Relaxed structures from a DFT study of Nb on Si's site at the perfect screw dislocation in SiC (F-43m)

They can include metastable forms and reference structures, such as a clean host or a free molecule. Learned potentials proposed many of the starting structures, and made any amorphous part.

The defect in the dipole's cell (C288NbSi287, net moment 1 μB), relaxed in r2SCAN:
576
Lattice="16.3671 -15.1168 1.5399 15.8743 15.1168 -1.5401 0 0 12.3218" pbc="T T T"
Si 23.156 7.879 -0.754
C 10.641 7.188 -0.562
C 21.362 7.288 -0.6
C 19.573 4.8 -0.469
Si 10.642 5.304 -0.514
Si 12.422 7.83 -0.461
Si 19.55 10.429 -0.464
C 14.234 4.709 -0.382
Si 16.008 5.36 -0.382
C 15.999 7.247 -0.413
Si 17.777 7.898 -0.447
C 12.419 9.716 -0.432
C 17.769 9.785 -0.402
Si 14.192 10.366 -0.366
Si 14.261 2.822 -0.271
C 14.174 12.252 -0.255
Si 15.936 12.911 -0.225
Si 31.344 0.307 0.015
C 15.881 14.797 -0.031
C 10.922 -0.391 0.052
Si 4.423 0.369 0.068
C 19.772 -2.819 0.323
Si 10.877 -2.279 0.299
C 4.373 2.248 0.299
Si 27.691 2.783 0.317
Si 21.542 -2.175 0.394
C 25.91 2.119 0.402
C 9.128 -2.988 0.524
Si 6.147 2.867 0.506
Si 9.097 -4.815 0.6
C 6.143 4.752 0.587
C 23.403 -5.352 0.68
Si 24.077 5.368 0.684
C 24.074 7.248 0.732
C 7.285 -5.356 0.838
Si 7.938 5.336 0.821
C 7.943 7.225 0.78
Si 25.188 -4.747 0.917
C 22.284 4.825 0.906
Si 9.737 7.825 0.934
C 25.171 -2.822 0.994
Si 22.288 2.977 0.965
Si 20.463 7.914 0.98
C 20.46 9.803 1.03
Si 5.422 -2.135 1.143
C 8.27 -0.461 1.123
C 9.804 2.144 1.078
C 20.51 2.445 1.143
C 11.551 4.684 1.07
Si 13.33 5.327 1.134
Si 18.681 5.396 1.096
C 13.321 7.214 1.096
C 18.678 7.28 1.077
Si 15.099 7.863 1.128
Si 11.518 10.342 1.094
C 3.65 -2.796 1.198
Si 26.96 -2.252 1.214
Si 11.575 2.795 1.181
C 16.908 4.74 1.166
C 15.089 9.749 1.166
Si 16.864 10.4 1.165
C 15.163 2.195 1.306
Si 16.927 2.852 1.273
C 16.837 12.286 1.28
C 18.659 -0.359 1.548
C 26.861 -0.375 1.451
Si 1.753 0.34 1.547
Si 9.947 0.266 1.465
Si 15.222 0.308 1.517
Si 28.661 0.28 1.54
C 13.471 -0.351 1.562
C 5.318 -0.255 1.576
Nb 20.567 0.432 1.566
C 15.411 -12.922 1.745
Si 17.177 -12.267 1.771
C 17.072 -2.856 1.784
Si 13.518 -2.236 1.753
Si 18.839 -2.21 1.8
C 28.603 2.162 1.804
Si 3.475 2.874 1.842
C 17.154 -10.381 1.879
Si 13.575 -9.795 1.914
Si 18.93 -9.736 1.943
Si 15.343 -7.262 1.922
C 15.331 -5.379 1.887
Si 17.105 -4.735 1.892
C 11.755 -2.887 1.855
C 11.793 -10.441 1.976
C 13.565 -7.908 1.955
C 18.925 -7.85 1.972
C 20.707 -5.325 2.028
Si 11.766 -4.77 1.959
Si 8.181 -2.248 2.01
Si 9.99 -7.278 2.118
Si 20.709 -7.214 2.072
C 9.988 -5.402 2.121
C 22.513 -2.808 2.08
Si 6.998 0.444 2.108
C 7.053 2.308 2.1
Si 24.987 2.802 2.082
Si 22.501 -4.709 2.161
C 24.981 4.694 2.152
Si 23.158 7.884 2.327
Si 6.378 -4.692 2.441
C 8.858 4.695 2.434
C 26.106 -5.412 2.474
C 6.386 -2.792 2.538
Si 23.146 0.432 2.497
C 23.166 2.301 2.478
Si 8.859 2.803 2.498
Si 21.366 5.403 2.491
C 10.636 7.204 2.519
C 21.363 7.284 2.487
Si 24.312 -2.262 2.585
C 19.577 4.781 2.636
Si 10.645 5.314 2.566
Si 12.42 7.837 2.619
Si 17.776 7.894 2.636
C 12.412 9.723 2.648
Si 19.548 10.422 2.616
C 27.877 -2.889 2.738
Si 19.58 2.901 2.739
C 14.23 4.704 2.698
Si 16.006 5.356 2.699
C 15.998 7.243 2.667
C 17.768 9.78 2.678
Si 14.188 10.37 2.715
Si 2.728 -2.174 2.804
Si 29.641 -2.236 2.841
C 12.479 2.16 2.784
C 17.826 2.224 2.833
Si 14.253 2.815 2.81
C 14.164 12.257 2.826
Si 15.93 12.913 2.858
C 29.596 -0.35 3.03
C 10.729 -0.376 3.137
C 2.63 -0.292 3.055
C 16.106 -0.325 3.096
Si 12.531 0.278 3.05
Si 17.85 0.33 3.059
Si 26.086 0.265 3.123
Si 31.348 0.308 3.077
Si 4.365 0.36 3.141
C 15.868 14.799 3.054
C 21.549 -0.356 3.23
C 18.076 -12.891 3.289
Si 14.503 -12.301 3.319
C 14.415 -2.869 3.31
Si 16.176 -2.214 3.284
C 14.477 -10.413 3.43
Si 16.254 -9.764 3.428
Si 14.437 -4.754 3.419
C 19.777 -2.817 3.412
Si 10.834 -2.252 3.379
C 4.371 2.249 3.38
Si 27.698 2.796 3.408
C 19.828 -10.36 3.491
C 16.244 -7.877 3.463
Si 12.67 -7.286 3.513
Si 18.024 -7.233 3.496
C 12.664 -5.402 3.486
C 18.014 -5.347 3.458
Si 19.796 -4.705 3.525
Si 21.578 -2.198 3.525
C 24.421 -0.476 3.464
C 25.925 2.143 3.507
Si 10.896 -9.808 3.563
Si 21.608 -9.73 3.633
C 10.89 -7.925 3.613
C 21.608 -7.851 3.645
C 9.045 -2.818 3.6
Si 6.136 2.921 3.598
Si 9.066 -4.741 3.678
C 6.139 4.781 3.676
Si 23.4 -7.255 3.806
C 23.407 -5.373 3.765
Si 24.057 5.338 3.764
C 24.061 7.228 3.809
C 7.28 -5.342 3.92
Si 7.941 5.342 3.904
C 7.944 7.227 3.865
Si 25.217 -4.826 3.997
C 22.261 4.751 3.995
Si 9.737 7.826 4.033
C 25.252 -2.999 4.073
Si 22.265 2.863 4.074
Si 20.457 7.909 4.062
C 20.452 9.793 4.113
Si 5.423 -2.157 4.221
C 9.784 2.116 4.181
C 11.545 4.674 4.15
C 16.905 4.737 4.247
Si 13.327 5.323 4.213
Si 18.677 5.391 4.185
C 13.319 7.212 4.174
C 18.674 7.275 4.16
Si 15.098 7.861 4.207
C 15.09 9.749 4.244
Si 11.517 10.338 4.187
Si 16.865 10.401 4.244
C 3.649 -2.808 4.277
Si 27.001 -2.283 4.296
C 20.492 2.227 4.265
Si 11.564 2.78 4.268
C 15.158 2.193 4.385
Si 16.923 2.85 4.356
C 16.84 12.289 4.358
C 27.05 -0.394 4.542
C 13.461 -0.355 4.613
C 5.259 -0.291 4.633
C 18.774 -0.296 4.628
Si 1.75 0.34 4.638
Si 15.208 0.305 4.585
Si 20.542 0.343 4.592
Si 28.743 0.278 4.626
Si 6.979 0.416 4.624
Si 9.899 0.24 4.723
C 15.411 -12.923 4.823
Si 17.177 -12.268 4.849
Si 13.51 -2.241 4.822
C 11.747 -2.896 4.913
C 17.084 -2.836 4.862
Si 18.853 -2.182 4.88
C 28.62 2.163 4.884
Si 3.474 2.874 4.926
C 17.154 -10.383 4.959
Si 13.578 -9.79 4.997
Si 18.93 -9.739 5.024
C 13.568 -7.904 5.038
Si 15.346 -7.257 5.004
C 15.335 -5.371 4.97
Si 11.761 -4.779 5.028
Si 17.111 -4.723 4.971
C 11.799 -10.433 5.062
C 18.923 -7.855 5.053
C 20.701 -5.34 5.108
C 24.386 -0.482 5.138
Si 9.982 -7.29 5.18
Si 20.706 -7.223 5.152
C 9.981 -5.41 5.17
Si 22.493 -4.735 5.246
C 22.499 -2.859 5.155
C 7.042 2.238 5.158
Si 24.958 2.796 5.17
C 24.968 4.691 5.235
Si 8.174 -2.301 5.268
Si 23.152 7.87 5.408
Si 6.366 -4.708 5.53
Si 24.301 -2.313 5.495
C 8.849 4.688 5.514
C 26.105 -5.412 5.588
C 6.366 -2.821 5.64
C 8.262 -0.472 5.609
C 23.16 2.235 5.585
Si 8.839 2.795 5.577
Si 10.642 5.303 5.647
Si 21.357 5.394 5.562
C 10.641 7.187 5.599
C 21.358 7.274 5.562
C 19.579 4.756 5.707
C 15.998 7.246 5.747
Si 12.422 7.83 5.7
Si 17.776 7.896 5.716
C 12.419 9.715 5.729
Si 19.549 10.427 5.697
C 27.873 -2.896 5.843
Si 19.585 2.869 5.812
C 14.232 4.709 5.779
Si 16.006 5.358 5.78
C 17.768 9.783 5.759
Si 14.192 10.366 5.795
Si 2.733 -2.168 5.884
Si 29.637 -2.239 5.934
C 12.496 2.164 5.866
C 17.82 2.223 5.915
Si 14.259 2.822 5.89
C 14.174 12.252 5.906
Si 15.936 12.912 5.936
Si 26.022 0.238 6.028
C 29.595 -0.353 6.144
C 2.661 -0.285 6.139
Si 12.611 0.278 6.129
Si 17.86 0.335 6.121
Si 23.102 0.41 6.123
C 15.882 14.797 6.13
C 10.919 -0.393 6.214
C 16.105 -0.322 6.163
C 21.382 -0.301 6.167
Si 31.344 0.307 6.176
Si 4.423 0.369 6.229
C 18.074 -12.891 6.371
Si 14.51 -12.295 6.4
C 14.408 -2.863 6.389
Si 16.173 -2.208 6.36
C 14.482 -10.41 6.511
Si 16.256 -9.761 6.508
C 16.246 -7.876 6.544
C 18.015 -5.344 6.538
Si 14.433 -4.749 6.499
C 19.772 -2.816 6.488
Si 10.875 -2.282 6.46
C 4.374 2.248 6.46
Si 27.687 2.781 6.479
C 19.828 -10.358 6.573
Si 10.886 -9.805 6.644
Si 12.664 -7.282 6.593
Si 18.024 -7.23 6.576
C 12.656 -5.395 6.566
Si 19.796 -4.704 6.603
Si 21.548 -2.171 6.562
C 25.905 2.116 6.566
Si 21.607 -9.723 6.724
C 10.879 -7.914 6.694
C 21.609 -7.843 6.731
C 9.126 -2.991 6.685
Si 6.147 2.866 6.668
C 6.143 4.752 6.749
C 23.404 -5.359 6.849
Si 9.094 -4.819 6.761
Si 24.061 5.346 6.847
Si 23.404 -7.248 6.892
C 7.944 7.223 6.943
C 24.064 7.232 6.894
C 7.283 -5.363 6.999
Si 7.938 5.335 6.984
Si 25.188 -4.75 7.082
Si 22.254 2.922 7.145
C 22.258 4.783 7.07
Si 9.738 7.825 7.096
Si 20.461 7.908 7.14
C 25.17 -2.825 7.159
C 9.803 2.143 7.24
C 11.55 4.683 7.231
C 18.677 7.273 7.236
C 20.459 9.799 7.19
Si 5.422 -2.136 7.304
C 8.269 -0.463 7.284
Si 11.574 2.795 7.342
C 16.906 4.738 7.327
Si 13.329 5.327 7.294
Si 18.681 5.385 7.258
C 13.321 7.214 7.257
Si 15.098 7.863 7.289
C 15.089 9.749 7.326
Si 11.519 10.342 7.255
Si 16.863 10.402 7.325
C 3.649 -2.798 7.359
Si 26.957 -2.253 7.376
C 20.487 2.251 7.356
Si 16.924 2.851 7.437
C 16.836 12.287 7.44
C 15.16 2.194 7.467
C 26.854 -0.376 7.614
Si 9.945 0.265 7.627
Si 20.48 0.361 7.626
C 13.468 -0.351 7.723
C 5.317 -0.256 7.737
C 18.746 -0.293 7.703
Si 1.753 0.34 7.708
Si 15.218 0.307 7.677
Si 28.657 0.28 7.702
C 15.411 -12.922 7.906
Si 17.177 -12.266 7.932
C 17.082 -2.835 7.938
Si 13.517 -2.237 7.914
C 17.155 -10.38 8.04
C 15.335 -5.371 8.048
C 11.753 -2.889 8.016
Si 18.848 -2.177 7.957
C 28.602 2.162 7.964
Si 3.475 2.875 8.002
C 11.791 -10.442 8.137
Si 13.574 -9.794 8.075
Si 18.931 -9.735 8.104
C 13.566 -7.906 8.116
C 18.926 -7.848 8.133
Si 15.345 -7.258 8.082
Si 11.763 -4.773 8.12
Si 17.111 -4.721 8.05
Si 20.709 -7.211 8.233
C 20.707 -5.321 8.189
C 22.509 -2.798 8.236
Si 8.18 -2.25 8.171
Si 24.98 2.805 8.247
Si 9.983 -7.286 8.279
C 9.984 -5.408 8.281
Si 22.5 -4.701 8.324
Si 6.997 0.443 8.269
C 7.053 2.307 8.261
C 24.98 4.696 8.314
Si 23.156 7.881 8.488
C 26.107 -5.412 8.637
Si 6.376 -4.695 8.602
Si 23.121 0.443 8.638
C 23.173 2.308 8.641
C 8.858 4.695 8.596
C 21.362 7.281 8.646
C 6.385 -2.794 8.698
Si 24.305 -2.251 8.748
Si 8.859 2.803 8.66
Si 10.645 5.314 8.728
Si 21.361 5.398 8.651
C 10.637 7.204 8.681
C 19.579 4.769 8.789
C 15.997 7.244 8.827
Si 12.42 7.837 8.78
Si 17.775 7.897 8.792
C 12.412 9.724 8.809
C 17.767 9.782 8.836
Si 19.548 10.423 8.776
C 27.877 -2.89 8.899
C 12.479 2.16 8.945
Si 19.59 2.886 8.891
C 14.229 4.704 8.859
Si 16.005 5.357 8.859
Si 14.188 10.37 8.876
Si 2.728 -2.173 8.965
Si 29.641 -2.236 9.002
C 17.825 2.23 8.996
Si 14.252 2.816 8.97
C 14.165 12.257 8.987
Si 15.93 12.914 9.018
C 29.597 -0.35 9.19
C 2.63 -0.291 9.216
C 16.12 -0.32 9.244
C 21.439 -0.251 9.163
Si 12.531 0.279 9.211
Si 17.863 0.341 9.203
Si 31.348 0.309 9.237
C 15.868 14.799 9.215
C 10.729 -0.376 9.298
Si 26.073 0.267 9.284
Si 4.365 0.36 9.302
C 18.076 -12.891 9.45
Si 16.181 -2.206 9.442
Si 14.502 -12.3 9.479
C 14.419 -2.866 9.47
Si 10.834 -2.252 9.54
C 4.371 2.25 9.541
C 14.478 -10.412 9.591
Si 16.255 -9.761 9.588
C 16.246 -7.874 9.624
C 12.666 -5.4 9.646
C 18.017 -5.338 9.618
Si 14.439 -4.751 9.58
C 19.773 -2.798 9.564
Si 21.542 -2.128 9.626
C 24.397 -0.462 9.627
Si 27.699 2.798 9.568
C 19.828 -10.358 9.652
Si 10.894 -9.807 9.724
Si 12.67 -7.284 9.673
Si 18.025 -7.227 9.656
Si 19.798 -4.692 9.682
C 25.928 2.147 9.667
Si 21.608 -9.729 9.794
C 10.889 -7.925 9.774
C 21.609 -7.848 9.805
Si 9.065 -4.742 9.839
C 9.045 -2.819 9.761
Si 6.136 2.922 9.758
C 6.139 4.782 9.836
C 23.407 -5.366 9.923
Si 24.06 5.345 9.926
Si 23.401 -7.251 9.967
C 7.945 7.229 10.024
C 24.064 7.233 9.971
C 7.279 -5.344 10.08
Si 7.942 5.343 10.065
Si 25.217 -4.82 10.157
C 25.25 -2.992 10.232
Si 22.268 2.877 10.229
C 22.265 4.763 10.156
Si 9.738 7.827 10.194
Si 20.458 7.914 10.22
C 9.785 2.116 10.342
C 11.545 4.674 10.311
Si 18.676 5.404 10.331
C 13.32 7.212 10.335
C 18.673 7.284 10.313
C 20.453 9.797 10.272
Si 11.517 10.34 10.348
C 3.649 -2.807 10.437
Si 5.423 -2.157 10.381
C 20.491 2.262 10.428
Si 11.565 2.781 10.429
C 16.905 4.742 10.406
Si 13.327 5.323 10.375
Si 15.099 7.862 10.368
C 15.09 9.749 10.405
Si 16.866 10.402 10.404
Si 27 -2.28 10.454
C 15.161 2.196 10.544
Si 16.925 2.854 10.514
C 16.84 12.289 10.518
C 27.05 -0.391 10.696
Si 15.215 0.308 10.737
Si 20.527 0.378 10.651
C 13.468 -0.354 10.77
C 5.259 -0.29 10.794
C 18.773 -0.284 10.769
Si 1.75 0.34 10.799
Si 28.744 0.28 10.783
Si 6.979 0.417 10.785
Si 9.9 0.241 10.884
C 15.411 -12.922 10.983
Si 17.177 -12.267 11.009
C 17.088 -2.83 11.023
Si 13.514 -2.239 10.982
Si 18.854 -2.168 11.037
C 28.622 2.164 11.044
C 17.155 -10.381 11.119
C 15.338 -5.368 11.131
Si 17.114 -4.718 11.133
C 11.75 -2.894 11.073
Si 3.474 2.875 11.086
C 11.8 -10.431 11.222
Si 13.579 -9.788 11.157
Si 18.931 -9.737 11.184
C 13.569 -7.902 11.198
C 18.924 -7.851 11.212
Si 15.348 -7.255 11.165
Si 11.762 -4.776 11.188
Si 9.983 -7.286 11.341
Si 20.707 -7.218 11.31
C 9.982 -5.407 11.33
C 20.702 -5.332 11.265
C 22.493 -2.822 11.292
C 24.405 -0.471 11.303
C 7.042 2.239 11.319
Si 24.97 2.805 11.325
Si 22.491 -4.716 11.394
Si 8.175 -2.299 11.428
C 24.975 4.7 11.395
C 26.105 -5.41 11.747
Si 6.367 -4.705 11.69
Si 24.302 -2.3 11.652
C 23.175 2.254 11.74
Si 8.839 2.795 11.738
C 8.849 4.688 11.674
Si 21.363 5.414 11.719
C 6.367 -2.819 11.8
C 8.263 -0.47 11.77
Si 19.583 2.928 11.94
C 27.873 -2.894 12.002
Si 2.733 -2.168 12.044
C 12.498 2.164 12.027
Si 29.637 -2.238 12.094
C 17.83 2.232 12.075
C 21.409 -0.302 12.165
Si 26.034 0.243 12.187
C 29.596 -0.353 12.303
C 2.66 -0.285 12.3
C 16.107 -0.317 12.32
Si 12.616 0.279 12.289
Si 17.866 0.339 12.268
Si 23.108 0.427 12.258
C 18.074 -12.89 12.531
Si 16.178 -2.206 12.524
Si 14.511 -12.295 12.56
C 14.411 -2.861 12.55
C 14.483 -10.41 12.671
C 19.828 -10.357 12.733
Si 16.257 -9.761 12.669
C 16.246 -7.876 12.704
Si 18.025 -7.231 12.736
C 12.658 -5.393 12.727
C 18.015 -5.345 12.699
Si 14.435 -4.749 12.66
Si 10.891 -9.8 12.804
Si 12.667 -7.279 12.754
Si 19.797 -4.707 12.762
Si 21.607 -9.722 12.884
C 10.883 -7.91 12.854
C 21.609 -7.841 12.89
Si 23.403 -7.243 13.049
